With r2SCAN, we obtain for orthorhombic Ti3Nb (space group #59) an elastic constant (C11) of 194 GPa, an elastic constant (C12) of 73.8 GPa, an elastic constant (C13) of 110 GPa, an elastic constant (C22) of 230 GPa, an elastic constant (C23) of 72.2 GPa and an elastic constant (C33) of 211 GPa.
Calculations on hexagonal Sc4BiP3 (space group #194) with r2SCAN yield an elastic constant (C11) of 144 GPa, an elastic constant (C12) of 63.3 GPa, an elastic constant (C13) of 63.1 GPa, an elastic constant (C33) of 155 GPa and an elastic constant (C44) of 71.5 GPa.
Calculations on triclinic K4PbO4 (space group #2) with r2SCAN yield an elastic constant (C24) of 1.0 GPa, an elastic constant (C25) of 4.9 GPa, an elastic constant (C26) of 0.4 GPa, an elastic constant (C34) of -5.2 GPa, an elastic constant (C35) of 4.2 GPa and an elastic constant (C36) of 0.8 GPa.
With r2SCAN, we obtain for monoclinic La3Au2In4 (space group #12) an elastic constant (C11) of 106 GPa, an elastic constant (C12) of 57.2 GPa, an elastic constant (C13) of 34.0 GPa, an elastic constant (C22) of 128 GPa, an elastic constant (C23) of 46.4 GPa and an elastic constant (C33) of 108 GPa.
With r2SCAN+rVV10, we obtain for orthorhombic TlCdBr3 (space group #62) an elastic constant (C11) of 32.4 GPa, an elastic constant (C12) of 22.3 GPa, an elastic constant (C13) of 21.3 GPa, an elastic constant (C22) of 44.5 GPa, an elastic constant (C23) of 20.7 GPa and an elastic constant (C33) of 42.1 GPa.
With r2SCAN+rVV10, we obtain for monoclinic Y6AsTe2Se3 (space group #12) an elastic constant (C46) of 23.9 GPa.
Calculations on monoclinic SrGaF5 (space group #15) with r2SCAN yield an elastic constant (C46) of -13.3 GPa.
With r2SCAN+rVV10, we obtain for Cs2PbNb6Cl18 (space group R-3) an elastic constant (C11) of 44.3 GPa, an elastic constant (C12) of 15.4 GPa, an elastic constant (C13) of 18.5 GPa, an elastic constant (C33) of 48.9 GPa, an elastic constant (C44) of 16.1 GPa and an elastic constant (C14) of -1.7 GPa.
Calculations on monoclinic Pt2AgGe4 (space group #12) with r2SCAN yield an elastic constant (C46) of -4.9 GPa.
Calculations on β-TiFeH (space group #51) with r2SCAN yield an elastic constant (C11) of 227 GPa, an elastic constant (C12) of 64.9 GPa, an elastic constant (C13) of 86.5 GPa, an elastic constant (C22) of 279 GPa, an elastic constant (C23) of 67.7 GPa and an elastic constant (C33) of 262 GPa.
With r2SCAN+rVV10, we obtain for orthorhombic KSrPS4 (space group #62) an elastic constant (C44) of 9.1 GPa, an elastic constant (C55) of 1.0 GPa and an elastic constant (C66) of 14.0 GPa.
Calculations on rhombohedral SrBi2ZrO6 (space group #146) with r2SCAN (remark: elastically unstable) yield an elastic constant (C15) of -19.1 GPa.
Calculations on tetragonal TiNbN2 (space group #123) with r2SCAN yield an elastic constant (C11) of 525 GPa, an elastic constant (C12) of 267 GPa, an elastic constant (C13) of 138 GPa, an elastic constant (C33) of 669 GPa, an elastic constant (C44) of 131 GPa and an elastic constant (C66) of 257 GPa.
With r2SCAN, we obtain for tetragonal Cu2ZnTiS4 (space group #121) an elastic constant (C11) of 107 GPa, an elastic constant (C12) of 77.8 GPa, an elastic constant (C13) of 71.7 GPa, an elastic constant (C33) of 103 GPa, an elastic constant (C44) of 29.3 GPa and an elastic constant (C66) of 35.0 GPa.
Calculations on orthorhombic ordered Sr0.5Ca0.5Mg3 (space group #38) with r2SCAN (remark: elastically unstable) yield an elastic constant (C11) of 62.4 GPa, an elastic constant (C12) of 21.6 GPa, an elastic constant (C13) of 12.3 GPa, an elastic constant (C22) of 31.4 GPa, an elastic constant (C23) of 26.8 GPa and an elastic constant (C33) of 41.3 GPa.
With r2SCAN, we obtain for Nb2CoAs (space group P21/m) an elastic constant (C11) of 360 GPa, an elastic constant (C12) of 125 GPa, an elastic constant (C13) of 126 GPa, an elastic constant (C22) of 310 GPa, an elastic constant (C23) of 143 GPa and an elastic constant (C33) of 277 GPa.